First-principles data

the product complex of the gas-phase ligand exchange MoCl4 + GeH4 → MoHCl3 + GeH3Cl, triplet; ωB97X-D3(BJ); Ge-Cl distance (bond that the reaction forms) 2.20 Å; Ge-Cl Mayer bond order (bond that the reaction forms) 0.83
exchange reaction GeH$_{2}$Cl$_{2}$(g) + SiH$_{4}$(g) → GeH$_{3}$Cl(g) + SiH$_{3}$Cl(g); ωB97X-D3(BJ); Ge-Cl distance (reacting bond in the first reactant) 2.14 Å; Ge-Cl Mayer bond order (reacting bond in the first reactant) 1.05; Hirshfeld charge on the Ge in the first reactant 0.38 e; Si-H distance (reacting bond in the second reactant) 1.48 Å; Si-H Mayer bond order (reacting bond in the second reactant) 0.96; Hirshfeld charge on the Si in the second reactant 0.29 e